Formula & Symmetry & Case & Method & Result \\
\hline
La2GaTe & R-3m & - & r²SCAN & electronic density of states near the Fermi level (within about 0.2 eV) 0.611 states/eV per atom; average electron speed at the Fermi level 3.672 10⁵ m/s; G_VRH 22.08 GPa; aggregate Young's modulus Y (VRH) 58.03 GPa; energy relative to the Cmcm phase 65.14 meV/atom; isotropic Poisson ratio (VRH) 0.314 \\
Sn4Se3Te & - & sheet, +1.5% biaxial strain in its plane & GGA-PBEsol & ionization potential (IP) 4.3 eV \\